Computed values

* HIOPb [C2/m], neutral I vacancy defect, relative to the pure elements, supercell of 32 atoms: PET-MAD-S 1.6 (machine-learned potential) (remark: doubtful: it includes the strain energy of another functional's geometry) formation enthalpy 2.35 eV
* Al4In3N7 [Imm2], P-for-N substitution (next to 3 Al and 1 In), 1 out of 14: HSE calculated maximum gap around the Fermi energy 1.683 eV, calculated energy gap between occupied and unoccupied states 1.683 eV